DFT results

1. CsRb3Te4 [Pm]: PBEsol aggregate compressional wave velocity VP 2.355 km s⁻¹, transverse sound velocity vt of the polycrystalline aggregate 1.366 km s⁻¹, elastic Debye temperature θD 132.9 K
2. MnBaSO [P2_1/m, no. 11], +2% (010) biaxial strain: r2SCAN cell volume per atom 20.8 Å³ per atom
3. Mn2Fe2Ni [I4mm]: r2SCAN average DOS within approximately ±0.2 eV of the Fermi level 0.587 states/eV per atom, spin polarisation in the vicinity of the Fermi level -52.27 %, largest atomic spin magnetic moment 3.854 Bohr magnetons
4. SbO2At [Cmcm, no. 63], +1% (001) biaxial strain: HSE06+D3(BJ) energy difference ΔE with respect to the unstrained lattice 2.712 meV per atom, average in-plane normal stress (+ tensile, − compressive) 2.235 GPa
5. Y2C3N6 [C2/m, no. 12], +2.4% (001) biaxial strain: r2SCAN energy difference ΔE with respect to the unstrained lattice 7.540 meV per atom, average in-plane normal stress (+ tensile, − compressive) 3.787 GPa
6. TeSO6 [R-3, no. 148]: PBEsol (remark: without LO-TO splitting) maximum zone-center phonon frequency (no LO-TO splitting) 773 cm^-1
7. Cu2SiO4 [I-42d, no. 122], +1.6% (001) biaxial strain: HSE06 net magnetization 0.29 μB per atom
8. GaAlZn2Ag2Se6 [P1, no. 1]: r2SCAN (remark: without LO-TO splitting) maximum zone-center phonon frequency (no LO-TO splitting) 379 cm^-1